{"formula": "YCu4Zn2", "sg": "I4/mmm", "case": "(1 0 0) surface, 6.4-Å-thick slab", "xc": "DFT-PBEsol", "work function Φ [eV]": 4.27}
{"formula": "Zr3S2Se4", "sg": "C2/m", "case": "atomically thin sheet, 3-layer", "xc": "GLLB-SC", "remark": "doubtful", "electron effective mass m* [mₑ]": 0.47}
{"formula": "Cs2Ba3Cu2Sb2S10", "sg": "P-1", "case": "Te substituting for S (site 1 of 5), 1 in 20", "xc": "DFT-HSE06", "unit cell dimension a [angstrom]": 7.520, "cell length b [angstrom]": 9.060, "unit-cell parameter c [angstrom]": 9.531, "⟨d⟩ from the doped site to its 3 NNs [angstrom]": 2.708, "volume change per atom [%]": 2.029}
{"formula": "Hf3Cr3As2P", "sg": "P-6", "xc": "DFT-PBEsol", "DOS within ~0.4 eV of EF [states/eV per atom]": 0.712, "E_mix (ref. HfCrP and HfCrAs, both P-62m) [meV atom⁻¹]": 12.45}
{"formula": "TiV2C", "sg": "Cmcm", "case": "(0 1 0) surface, 8.6-Å-thick slab", "xc": "DFT-PBEsol", "surface energy [J/m2]": 2.70}
{"formula": "Ti4Ge2AlPb", "sg": "P2/m", "xc": "LDA+SOC", "DOS within ~0.4 eV of EF [states/eV per atom]": 0.611}
{"formula": "Rb2AuCuTe2", "sg": "C2/m", "case": "(010) surface, 8.1 Å film", "xc": "DFT-PBEsol", "surface energy [J/m2]": 0.31}
{"formula": "HfZrMoZn", "sg": "P4mm", "case": "(1 1 0) surface, 11.9-Å-thick slab", "xc": "WC", "remark": "doubtful: it includes the strain energy of another functional's geometry", "surface energy [J/m2]": 2.03}